{"formula": "Lu2Co3Ga9", "sg": "Cmcm", "xc": "r2SCAN meta-GGA", "average Bader charge of Lu [e]": 1.55, "average Bader charge of Co [e]": -0.58, "average Bader charge of Ga [e]": -0.15}
{"formula": "Sr3Ag7Al2", "sg": "R-3m", "xc": "r2SCAN meta-GGA", "average Bader charge of Sr [e]": 1.32, "average Bader charge of Ag [e]": -0.82, "average Bader charge of Al [e]": 0.90}
{"formula": "LaAu5Ge2", "sg": "Immm", "xc": "r2SCAN meta-GGA", "average Bader charge of La [e]": 1.75, "average Bader charge of Au [e]": -0.47, "average Bader charge of Ge [e]": 0.29}
{"formula": "Rb4FeTeCl12", "sg": "P4/mmm", "xc": "r2SCAN+U+rVV10", "average Bader charge of Rb [e]": 0.88, "average Bader charge of Fe [e]": 1.68, "average Bader charge of Te [e]": 1.95, "average Bader charge of Cl [e]": -0.59}
{"formula": "HoAsS", "sg": "Pnma", "xc": "r2SCAN meta-GGA", "average Bader charge of Ho [e]": 1.87, "average Bader charge of As [e]": -0.55, "average Bader charge of S [e]": -1.33}
{"formula": "KHS4", "sg": "P-1", "xc": "r2SCAN+rVV10", "average Bader charge of K [e]": 0.83, "average Bader charge of H [e]": 0.12, "average Bader charge of S [e]": -0.24}
{"formula": "La2PtAu3Zn4", "sg": "P-4m2", "xc": "r2SCAN meta-GGA", "average Bader charge of La [e]": 1.68, "average Bader charge of Pt [e]": -1.10, "average Bader charge of Au [e]": -1.11, "average Bader charge of Zn [e]": 0.27}
{"formula": "Y7C2Sb3", "sg": "Cmmm", "xc": "r2SCAN meta-GGA", "average Bader charge of Y [e]": 1.52, "average Bader charge of C [e]": -2.34, "average Bader charge of Sb [e]": -1.97}
{"formula": "BaPb2CdBr8", "sg": "P2/m", "xc": "r2SCAN+rVV10", "average Bader charge of Ba [e]": 1.58, "average Bader charge of Pb [e]": 1.23, "average Bader charge of Cd [e]": 1.11, "average Bader charge of Br [e]": -0.64}
{"formula": "SrCo3Ga2", "sg": "P6/mmm", "xc": "r2SCAN meta-GGA", "average Bader charge of Sr [e]": 1.30, "average Bader charge of Co [e]": -0.32, "average Bader charge of Ga [e]": -0.17}
{"formula": "ZrNb3Ir6", "sg": "P21/m", "xc": "r2SCAN meta-GGA", "average Bader charge of Zr [e]": 1.76, "average Bader charge of Nb [e]": 1.33, "average Bader charge of Ir [e]": -0.96}
{"formula": "C2H6AlCl3Se", "sg": "Pbcm", "xc": "r2SCAN+rVV10", "average Bader charge of Al [e]": 2.41, "average Bader charge of C [e]": -0.23, "average Bader charge of H [e]": 0.09, "average Bader charge of Se [e]": -0.01, "average Bader charge of Cl [e]": -0.82}
{"formula": "C8H6Cl2O2", "sg": "P-1", "xc": "r2SCAN+rVV10", "average Bader charge of C [e]": 0.29, "average Bader charge of H [e]": 0.09, "average Bader charge of O [e]": -1.19, "average Bader charge of Cl [e]": -0.23}
{"formula": "HfNi4Al8", "sg": "I4/mmm", "xc": "r2SCAN meta-GGA", "average Bader charge of Hf [e]": 1.35, "average Bader charge of Ni [e]": -2.51, "average Bader charge of Al [e]": 1.08}
{"formula": "La3AgGa3", "sg": "C2/m", "xc": "r2SCAN meta-GGA", "average Bader charge of La [e]": 1.33, "average Bader charge of Ag [e]": -0.85, "average Bader charge of Ga [e]": -1.05}
{"formula": "PtIn3", "sg": "Pnma", "xc": "r2SCAN meta-GGA", "average Bader charge of Pt [e]": -1.29, "average Bader charge of In [e]": 0.43}
{"formula": "Ti3NbV2(PO4)6", "sg": "R3", "xc": "r2SCAN+U", "average Bader charge of Ti [e]": 2.18, "average Bader charge of Nb [e]": 2.92, "average Bader charge of V [e]": 1.63, "average Bader charge of P [e]": 3.90, "average Bader charge of O [e]": -1.51}
{"formula": "CsMgPO4·6H2O", "sg": "F-43m", "xc": "r2SCAN meta-GGA", "average Bader charge of Cs [e]": 0.92, "average Bader charge of Mg [e]": 1.79, "average Bader charge of H [e]": 0.65, "average Bader charge of P [e]": 3.86, "average Bader charge of O [e]": -1.43}
{"formula": "CrNi2Si3", "sg": "Pmc21", "xc": "r2SCAN meta-GGA", "average Bader charge of Cr [e]": 0.39, "average Bader charge of Ni [e]": -0.54, "average Bader charge of Si [e]": 0.23}
{"formula": "TlCdBr3", "sg": "Pnma", "xc": "r2SCAN+rVV10", "average Bader charge of Tl [e]": 0.71, "average Bader charge of Cd [e]": 1.08, "average Bader charge of Br [e]": -0.60}
{"formula": "Cs2AgLuCl6", "sg": "Fm-3m", "xc": "r2SCAN+rVV10", "average Bader charge of Cs [e]": 0.88, "average Bader charge of Ag [e]": 0.65, "average Bader charge of Lu [e]": 2.11, "average Bader charge of Cl [e]": -0.76}
{"formula": "ThPuP2", "sg": "R-3m", "xc": "r2SCAN meta-GGA", "average Bader charge of Th [e]": 1.96, "average Bader charge of Pu [e]": 1.50, "average Bader charge of P [e]": -1.73}
{"formula": "HT-TbTiGe", "xc": "r2SCAN meta-GGA", "average Bader charge of Tb [e]": 1.37, "average Bader charge of Ti [e]": 0.74, "average Bader charge of Ge [e]": -2.10}
{"formula": "YCoAl", "sg": "P-62m", "xc": "r2SCAN meta-GGA", "average Bader charge of Y [e]": 1.51, "average Bader charge of Co [e]": -2.07, "average Bader charge of Al [e]": 0.56}